Computed values

When β-B$_3$Si is calculated with LDA (remark: doubtful: it includes the strain energy of another functional's geometry), the ΔE$_f$ is -0.03 eV per atom. When Nb3MoAl2C2 in P3m1 is calculated with PBEsol, the ΔE$_f$ is -0.50 eV per atom. We ran AM05 on Ba2CaLa3Ge3Sn3 in C2 (remark: doubtful: it includes the strain energy of another functional's geometry) and found that its ΔE$_f$ is -0.68 eV per atom. When monoclinic Ca$_2$LaYGa$_4$Ge$_4$ in C2/m, No. 12 is calculated with r2SCAN+SOC (remark: doubtful: it includes the strain energy of another functional's geometry), the ΔE$_f$ is -0.67 eV per atom. When orthorhombic MgLa$_2$Co$_2$ in Immm, No. 71 is calculated with LDA (remark: doubtful: it includes the strain energy of another functional's geometry), the ΔE$_f$ is -0.04 eV per atom. We ran r2SCAN+SOC on monoclinic NbW$_4$Mo in C2/m, No. 12 and found that its ΔE$_f$ is -0.04 eV per atom. We ran HSE06 on cubic Mg$_6$Bi$_2$N in Fm-3m, No. 225 (remark: doubtful: it includes the strain energy of another functional's geometry) and found that its ΔE$_f$ is -0.35 eV per atom. When orthorhombic Cu$_3$AsTe$_4$ in Pmn2$_1$, No. 31 is calculated with PBEsol, the ΔE$_f$ is 0.02 eV per atom. We ran r2SCAN+rVV10 on orthorhombic Fe$_2$Co$_5$Si in Pbam, No. 55 (remark: doubtful: it includes the strain energy of another functional's geometry) and found that its ΔE$_f$ is -0.19 eV per atom. We ran r2SCAN on rhombohedral ZnHfN$_2$ in R-3m, No. 166 and found that its ΔE$_f$ is -1.14 eV per atom. When Li2PtBr6 in P-31m is calculated with mBEEF (remark: doubtful: it includes the strain energy of another functional's geometry), the ΔE$_f$ is -1.07 eV per atom. When rhombohedral BaBiO$_3$ in R-3, No. 148 is calculated with HSE06, the ΔE$_f$ is -1.84 eV per atom.